S diffusion along the Σ17 (410)[001] symmetric tilt grain boundary in fcc Cu by r²SCAN (remark: this method missed its lab check; may depend on the cell's width) => S interstitial(cy) migration barrier along [14̄0] 1.20 eV
S diffusion along the Σ5 (001) twist grain boundary in fcc Ir by r²SCAN (remark: this method missed its lab check; may depend on the cell's width) => S interstitial(cy) migration barrier along [1̄30] 1.59 eV